DFT results

At the hybrid DFT (HSE06) level, the V$_{Si}$-H$_{i}$ associate in diamond cubic silicon [Fd$\bar{3}$m] (charge 0, spin 1/2, about Cs symmetry, nucleus: Si with 3 Si at 2.34 Å, with the most spin) shows a Voronoi spin population of the atom of 0.520 electrons, a s-orbital spin population in the atom's PAW sphere of 0.036 electrons, a p-projected spin magnetization within the atom's PAW sphere of 0.184 electrons and an atomic d spin population ρ$_d$ (PAW sphere) of -0.002 electrons.
At the hybrid DFT (HSE06) level, a Hf$_{i}$ center in monoclinic hafnium oxide (charge +1, spin 1/2, about C1 symmetry, nucleus: Hf with 7 O at 2.11 to 2.26 Å and 1 Hf at 2.72 Å, 2.72 Å from the atom with the most spin) shows a Voronoi spin population of the atom of 0.264 electrons, a s-orbital spin population in the atom's PAW sphere of 0.004 electrons, a p-projected spin magnetization within the atom's PAW sphere of 0.007 electrons and an atomic d spin population ρ$_d$ (PAW sphere) of 0.205 electrons.
At the r2SCAN on HSE06 geometries level, Si on N's site in wurtzite AlN [P63mc] (charge +1, spin 1, about Cs symmetry, nucleus: Si with 4 Al at 2.26 to 2.41 Å, part of the defect and with the most spin) shows a Voronoi spin population of the atom of 0.947 electrons.
According to DD-PBE0 on HSE06 geometries, the Al$_{Si}$-Cu$_{i}$ associate in α-quartz silica (charge +1, spin 1/2, about C1 symmetry, nucleus: Cu with 3 O at 1.86 to 1.99 Å, part of the defect and with the most spin) has a Voronoi spin population of the atom of 0.840 electrons.
According to hybrid DFT (HSE06), the C$_{N}$-P$_{Si}$ associate in β-silicon nitride (charge -1, spin 1/2, on the N site with 3 Si at a mean 1.74 Å, about Cs symmetry, nucleus: Si with 4 N at 1.71 to 1.75 Å, 2.91 Å from the atom with the most spin, mean of 2 alike) (remark: this charge is never the stable one) has a Voronoi spin population of the atom of 0.009 electrons, a s-orbital spin population in the atom's PAW sphere of 0.001 electrons, a p-projected spin magnetization within the atom's PAW sphere of -0.001 electrons and an atomic d spin population ρ$_d$ (PAW sphere) of 0.002 electrons.
According to r2SCAN on HSE06 geometries, F on C's site next to interstitial O in 4H-SiC [P63mc] (4H polytype, charge 0, spin 1/2, on the quasi-cubic site of C, about Cs symmetry, nucleus: Si with 4 C at 1.87 to 1.90 Å, 3.06 Å from the atom with the most spin) (remark: probably depends on the cell's size) has a Voronoi spin population of the atom of 0.027 electrons.
According to r2SCAN on HSE06 geometries, a N$_{Si}$ center in zinc-blende Si$_{0.5}$Ge$_{0.5}$ [F$\bar{4}$3m] (an ordered alloy, charge 0, spin 1/2, about Td symmetry, nucleus: Ge with 4 Si at 2.40 to 2.41 Å, 7.05 Å from the atom with the most spin, mean of 12 alike) has a Voronoi spin population of the atom of 0.001 electrons.
According to r2SCAN on HSE06 geometries, a Ga$_{As}$ center in zinc-blende gallium arsenide (charge -1, spin 1/2, about C3v symmetry, nucleus: As with 4 Ga at 2.45 Å, 7.96 Å from the atom with the most spin, mean of 3 alike) has a Voronoi spin population of the atom of 0.009 electrons.
According to PBEsol on HSE06 geometries, the Sn$_{Ga}$-V$_{Ga}$ associate in monoclinic IGZO [P2/m] (Ga and Zn ordered in rows, charge -1, spin 1/2, about C1 symmetry, nucleus: Sn with 5 O at 1.94 to 2.06 Å, part of the defect, 4.01 Å from the atom with the most spin) (remark: this charge is never the stable one) has a Voronoi spin population of the atom of 0.000 electrons.
At the r2SCAN on HSE06 geometries level, a Ge$_{Zr}$ center in monoclinic zirconia (charge +1, spin 1/2, about C1 symmetry, nucleus: O with 4 Zr at 2.15 to 2.29 Å, 2.53 Å from the atom with the most spin) shows a Voronoi spin population of the atom of 0.026 electrons.